First-principles data

HSE06 ΔSCF on r2SCAN geometries run on monoclinic hafnium(IV) oxide (No. 14), Mg_Hf–W_Hf complex, charge 0, atom: W with 7 O at 1.82 to 2.22 Å, part of the defect (remark: such values missed their lab check, which had only other elements) finished: W 4f core-level binding energy shift relative to substitutional W on the Hf site in charge state +2 = -0.57 eV
r2SCAN ΔSCF run on amorphous HfO2 between W(110) electrodes with 6.2 more O per nm², W atom (bonded to 1 H at 1.89 Å, 1 O at 2.33 Å and 6 W at 2.67 to 3.22 Å; bonded to the added H; in the electrode's outer plane) at H on O's site (1.3 Å outside the electrode's outer plane) in a stack (remark: atoms' shifts narrowly missed their lab check; one small model of the interface; the stack has a lower, rebuilt form) finished: W 4f binding energy shift with respect to the same atom without the defect = -0.25 eV
PBEsol ΔSCF on HSE06+D3(BJ) geometries run on amorphous HfO2/monolayer WS2 stack, W atom (bonded to 5 S at 2.37 to 2.40 Å; 2.3 Å from the defect's centre; 3.0 Å into the monolayer WS2 from the other interface) at an S vacancy (charge 0; 1.5 Å into the monolayer WS2 from the interface) in a stack (remark: atoms' shifts narrowly missed their lab check; one small model of the interface) finished: W 4f core-level shift vs. the average line in pristine monolayer WS2 = -0.12 eV, initial-state part of the W 4f shift (relative to the mean line inside the monolayer WS2 without the defect) = -0.06 eV, final-state (screening) part of the W 4f shift (relative to the mean line inside the monolayer WS2 without the defect) = -0.06 eV
PBEsol ΔSCF on HSE06+D3(BJ) geometries run on amorphous HfO2/monolayer WSe2 stack, W atom (bonded to 1 H at 1.86 Å and 5 Se at 2.50 to 2.53 Å; bonded to the added H; 3.1 Å into the monolayer WSe2 from the other interface) at a Se vacancy with added 2 H (charge -1; spin moment 1 μB; 2.0 Å into the monolayer WSe2 from the interface) in a stack (remark: atoms' shifts narrowly missed their lab check; one small model of the interface; the mean of any spin-split line) finished: W 4f binding energy shift with respect to the same atom without the defect = -0.55 eV